Q: What does HSE06-D3(BJ)//r²SCAN+rVV10 give for the etch step (*Ge)2GeBr2 + Br(g) → (*Ge)GeBr3 + *Ge• (Br• breaking the Ge-Ge back bond; once the site has reacted with 1 HBr) on H-terminated Ge(100)-(2×1), one H per dimer atom (1.28 nm² cell) (remark: this method missed its lab check on barriers; a barrierless path may exist; its electronic state is in doubt; semilocal DFT tends to lower or remove radicals' barriers; the path was followed in a higher electronic state; the saddle covers only part of the step; without the halogen atom's spin-orbit coupling)?
A: The apparent activation barrier relative to the separated reactants is -0.90 eV.

Task: estimate the DD-r²SCAN result for Ge on Al's site next to a vacancy of O in α-Al2O3 [R-3c] (net spin 0 μB at charge +1 and 1 μB at charge 0).
Answer: mass-weighted displacement ΔQ between charge states +1 and 0 2.02 amu^½ Å and largest shift in atomic position between the relaxed +1 and 0 charge states 0.19 Å

Task: estimate the r²SCAN result for S on Si's site near the interface of pseudomorphic Si0.75Ge0.25 on Si(001) (2.1 Å into the Si0.75Ge0.25 from interface 1, at a site bonded to 4 Si, Fermi level at the VBM of Si0.75Ge0.25, against orthorhombic S8 and Si) (remark: one site in one model; not checked against measurements).
Answer: E^f (q = +2) 1.15 eV, E^f (q = +1) 1.16 eV and E^f (q = 0) 1.53 eV

Q: What does LAK on r²SCAN geometries give for an O atom (bonded to 3 In at 2.02 to 2.12 Å) (the higher in coupling of 2 such) in In2O3 in the amorphous phase (defect-free, quenched sample 6) (remark: such values missed their lab check; a learned potential made the glass)?
A: The ¹⁷O QCC (C_Q) is 5.48 MHz.

Q: What does r²SCAN give for Os on Ga's site in zinc-blende GaAs [F-43m] (net spin 1 μB at charge 0 and 2 μB at charge -1) (remark: the spin is unsure; one charge would lose its carrier to a band; such values missed their lab check)?
A: The ΔE_rel at q = 0, initial geometry q = -1 is 0.14 eV, the HR factor, q = 0, starting at the q = -1 geometry is 9.7, the effective phonon energy ħΩ in charge state 0, along the 0/-1 configuration coordinate is 13 meV, the ΔE_rel at q = -1, initial geometry q = 0 is 0.13 eV, the HR factor, q = -1, starting at the q = 0 geometry is 9.4 and the effective phonon energy ħΩ in charge state -1, along the 0/-1 configuration coordinate is 13 meV.

Task: estimate the ωB97M-V//ωB97X-D3(BJ) result for the gas-phase conversion of Sn(CH3)3Cl to Sn(CH3)2Cl2 via protonolysis by HCl with release of CH4.
Answer: ΔrH(298 K) -111.7 kJ mol⁻¹, ΔG_rxn (100 °C, 1 bar) -109.4 kJ mol⁻¹, ΔG_rxn (200 °C, 1 bar) -108.7 kJ mol⁻¹, ΔG_rxn (300 °C, 1 bar) -107.8 kJ mol⁻¹ and ΔG_rxn (400 °C, 1 bar) -106.8 kJ mol⁻¹

Task: estimate the rev-vdW-DF2 on r²SCAN+rVV10 geometries result for the reaction Si-C + CH3OH → Si-OCH3 + H-C of one molecule with one Si-C bond in amorphous SiOCN with 11% H (modelled as Si40O40N18C10H14) (lowest found in a search over such bonds) (remark: barely checked against measurements; the glass is a bond-switching model; probably about 0.2 eV too low, to judge by coupled cluster on molecules).
Answer: E(TS) − E(free molecule) − E(empty glass) 0.69 eV

Q: What does r²SCAN+rVV10 give for the reaction C5H5* + H* → CpH (ligand's removal by adsorbed hydrogen; following CpH → C5H5* + H*) on Ta(110) clean surface (1.23 nm² cell)?
A: The zero-point vibrational energy correction to the barrier height is -0.02 eV and the ΔZPE of reaction (to separated products) is 0.14 eV.

Q: What does rev-vdW-DF2 give for SiHCl3* → SiCl3* + H* on Cl-precovered, Si-terminated tetragonal MoSi2(112) (8.1 Cl/nm²) (1.24 nm² cell) (remark: this method missed its lab check on clean surfaces' barriers; the layer has a lower arrangement that the search missed; the surface itself rearranges; the layer rearranges into a higher form than its reference, and a lower one may exist; may include a further rebuilding of the surface)?
A: The transition-state energy referenced to the vapour-phase reactant is 1.91 eV.

Task: estimate the r²SCAN result for an O atom (bonded to 2 Ga and 1 Zn; 3.03 Å from the defect) at an O vacancy holding one H (charge +1; as H on metal; the missing O was bonded to 1 In, 1 Ga and 1 Zn; nearest metals Zn at 2.0 Å, Ga at 2.0 Å, In at 2.9 Å, Ga at 3.1 Å and Ga at 3.2 Å) in amorphous indium gallium zinc oxide with an atomic ratio of In:Ga:Zn = 1:2:1 (remark: such values missed their lab check; a learned potential made the glass).
Answer: ¹⁷O QCC (C_Q) 4.80 MHz and EFG asymmetry parameter η 0.45

Task: estimate the PBE0-D3(BJ) on r²SCAN+rVV10 geometries result for the reaction Si-N + H2 → Si-H + H-N of one molecule with one Si-N bond in Si46N32C26H28 model of a-SiCN:H at 21 at% H (at one 1.74 Å bond picked as typical, with the attacked Si bonded to 2 N and 2 C, and the leaving N to 3 Si at angles of 90° and 129° to the bond) (remark: the glass is a bond-switching model; this glass's gap and easiest reactions may be those of defects; the highest of 2 saddles; the attacked bond doesn't fully break).
Answer: computed supercell bandgap at the Γ point in the transition state 3.45 eV

Task: estimate the r²SCAN+rVV10 result for the band of the N-H stretch of weakly hydrogen-bonded NH bonded to Hf and Si (one mode per cell) at the reacting site after the step N-H* + Hf(NMe2)4 → N-Hf(NMe2)3* + HNMe2 on β-Si3N4(10-10) with 4.5 NH2 and 4.5 NH per nm² (1.3 nm² cell) (remark: such values missed their lab check in r2SCAN+rVV10; the product may have lower forms; rough for a hydrogen-bonded group).
Answer: anharmonic wavenumber estimated from a Morse potential 3345 1/cm

Q: What does PBEsol ΔSCF on r²SCAN+rVV10 geometries give for a surface Co atom (bonded to 9 Co, and to C and O of the adsorbate; 0.1 Å above the adsorbate-free surface's top heavy atom) beside intact adsorbed butanal on clean Co(0001) surface (coverage 1.19 per nm²) (remark: its lab check passed, but had no case like this; its calibration, in a metal, may not carry over; about the mean of a spin-split line)?
A: The Co 2p3/2 binding energy (referenced to the Fermi level, calibrated to one measured line) is 778.33 eV.

Task: estimate the HSE result for a Sb-for-N substitution in aluminum nitride (AlN) (charge -1, spin 1/2, about Cs symmetry, nucleus: N with 4 Al at 1.86 to 1.92 Å, 1.92 Å from the atom with the most spin, mean of 2 alike).
Answer: principal component of A(¹⁴N) with the smallest absolute value 34.6 MHz, principal component of A(¹⁴N) with the second-largest magnitude 34.8 MHz, principal ¹⁴N hyperfine coupling constant of largest magnitude 41.3 MHz and core-polarization correction to the ¹⁴N Fermi-contact hyperfine coupling -1.41 MHz

Task: estimate the DD-r²SCAN result for the complex formed by a Ta-for-Hf substitution and a Mg-for-Hf substitution in o-hafnium oxide [Pca2_1] (in its lowest form at each charge) (remark: the supercell may bias an open shell's anisotropy; not checked against measurements).
Answer: slope of defect formation energy vs. (001) biaxial tensile strain, charge state -2, Fermi level at VBM 2 meV/% and strain coefficient of the formation energy for uniaxial stress along [100], tension positive, charge state q = -2, EF = VBM 48 meV/%

Task: estimate the r²SCAN+rVV10 result for As-doped layered hexagonal AlN, held flat, with As on 4.17% of anion sites (stress-free, Al48N46As2 cell) (remark: not checked against measurements).
Answer: lattice parameter a 3.362 Å and cell parameter c 4.123 Å